Simulation summary

We ran r2SCAN meta-GGA on Zr5Ge3 (#193) and found that its reflectance (450 nm) is 51 %, its reflectance (550 nm) is 49 %, its reflectance (633 nm) is 53 % and its reflectance (650 nm) is 54 %.

We ran r2SCAN meta-GGA on Zr2Zn (#140) and found that its reflectance (450 nm) is 58 %, its reflectance (550 nm) is 60 %, its reflectance (633 nm) is 62 % and its reflectance (650 nm) is 63 %.

We ran r2SCAN meta-GGA on YSc2Pd4In (R-3m) and found that its reflectance (450 nm) is 30 %, its reflectance (550 nm) is 41 %, its reflectance (633 nm) is 51 % and its reflectance (650 nm) is 54 %.

When Ti2Ni2Sn (#127) is calculated with r2SCAN meta-GGA, the reflectance (450 nm) is 56 %, the reflectance (550 nm) is 56 %, the reflectance (633 nm) is 59 % and the reflectance (650 nm) is 59 %.

We ran r2SCAN meta-GGA on Ca2MgCu2 (#71) and found that its reflectance (450 nm) is 62 %, its reflectance (550 nm) is 77 %, its reflectance (633 nm) is 76 % and its reflectance (650 nm) is 76 %.

When ordered Sr0.5Ca2.5Zn2 (#123) is calculated with r2SCAN meta-GGA, the reflectance (450 nm) is 52 %, the reflectance (550 nm) is 58 %, the reflectance (633 nm) is 65 % and the reflectance (650 nm) is 68 %.

When YPdPt (#63) is calculated with r2SCAN meta-GGA, the reflectance (450 nm) is 50 %, the reflectance (550 nm) is 46 %, the reflectance (633 nm) is 50 % and the reflectance (650 nm) is 52 %.

When SrZn2Al2 (#139) is calculated with r2SCAN meta-GGA, the reflectance (450 nm) is 58 %, the reflectance (550 nm) is 58 %, the reflectance (633 nm) is 54 % and the reflectance (650 nm) is 53 %.

We ran r2SCAN meta-GGA on ScZr2Ru4Ga (#166) and found that its reflectance (450 nm) is 49 %, its reflectance (550 nm) is 48 %, its reflectance (633 nm) is 42 % and its reflectance (650 nm) is 42 %.

When CaPtAgAl5 (#44) is calculated with r2SCAN meta-GGA, the reflectance (450 nm) is 61 %, the reflectance (550 nm) is 59 %, the reflectance (633 nm) is 56 % and the reflectance (650 nm) is 56 %.

We ran r2SCAN meta-GGA on Ni5CuAl2 (#139) and found that its reflectance (450 nm) is 57 %, its reflectance (550 nm) is 65 %, its reflectance (633 nm) is 66 % and its reflectance (650 nm) is 66 %.

We ran r2SCAN meta-GGA on ZrIn3 (#139) and found that its reflectance (450 nm) is 61 %, its reflectance (550 nm) is 61 %, its reflectance (633 nm) is 60 % and its reflectance (650 nm) is 60 %.

When Ta5VW6 (#71) is calculated with r2SCAN meta-GGA, the reflectance (450 nm) is 51 %, the reflectance (550 nm) is 51 %, the reflectance (633 nm) is 54 % and the reflectance (650 nm) is 56 %.

We ran r2SCAN+rVV10 on Bi4Te3 (#166) and found that its reflectance (450 nm) is 75 %, its reflectance (550 nm) is 70 %, its reflectance (633 nm) is 65 % and its reflectance (650 nm) is 65 %.

We ran r2SCAN meta-GGA on YPt3Zn2 (#194) and found that its reflectance (450 nm) is 44 %, its reflectance (550 nm) is 49 %, its reflectance (633 nm) is 61 % and its reflectance (650 nm) is 62 %.

When SrIn4Sn (#191) is calculated with r2SCAN meta-GGA, the reflectance (450 nm) is 78 %, the reflectance (550 nm) is 82 %, the reflectance (633 nm) is 82 % and the reflectance (650 nm) is 82 %.

We ran r2SCAN meta-GGA on SrPd2As2 (#123) and found that its reflectance (450 nm) is 38 %, its reflectance (550 nm) is 45 %, its reflectance (633 nm) is 45 % and its reflectance (650 nm) is 44 %.

When LaPtSi (#187) is calculated with r2SCAN meta-GGA, the reflectance (450 nm) is 34 %, the reflectance (550 nm) is 49 %, the reflectance (633 nm) is 59 % and the reflectance (650 nm) is 58 %.

When LaTaCo (P4/nmm) is calculated with r2SCAN meta-GGA, the reflectance (450 nm) is 58 %, the reflectance (550 nm) is 52 %, the reflectance (633 nm) is 52 % and the reflectance (650 nm) is 52 %.

When LaMg2Al2 (#139) is calculated with r2SCAN meta-GGA, the reflectance (450 nm) is 61 %, the reflectance (550 nm) is 59 %, the reflectance (633 nm) is 58 % and the reflectance (650 nm) is 58 %.

When Ca2MgNi2 (#15) is calculated with r2SCAN meta-GGA, the reflectance (450 nm) is 55 %, the reflectance (550 nm) is 59 %, the reflectance (633 nm) is 60 % and the reflectance (650 nm) is 61 %.

When cubic nickel diphosphide is calculated with r2SCAN meta-GGA, the reflectance (450 nm) is 57 %, the reflectance (550 nm) is 57 %, the reflectance (633 nm) is 55 % and the reflectance (650 nm) is 56 %.

We ran r2SCAN meta-GGA on Ba4LaZr3O12 (#229) and found that its reflectance (450 nm) is 10 %, its reflectance (550 nm) is 9 %, its reflectance (633 nm) is 7 % and its reflectance (650 nm) is 7 %.

We ran r2SCAN meta-GGA on SrPdAgSb2 (P4/nmm) and found that its reflectance (450 nm) is 36 %, its reflectance (550 nm) is 26 %, its reflectance (633 nm) is 39 % and its reflectance (650 nm) is 44 %.